With transition-state theory on r2SCAN+rVV10, we obtain for the reaction [C6H4N3]* + Hf(NMe2)4 → NMe2* + [C6H4N3]Hf(NMe2)3* (Hf(NMe2)4 = tetrakis(dimethylamido)hafnium) at a full inhibitor layer of benzotriazole (bound by benzotriazole + OH* → C6H4N3* + H2O; 4.2 per nm²) on amorphous HfO2 with 6.7 OH per nm² (1.19 nm² cell, gas at 10 Pa) (remark: not checked against measurements; from a constrained structure, not a true saddle; one patch of a glass that a learned potential made; with estimated vibrations) a log10 of the prefactor of the reaction from the adsorbed state in s⁻¹ (250 °C) of 7.5 and a log10 of the rate constant of the reaction from the adsorbed state in s⁻¹ (250 °C) of -16.6.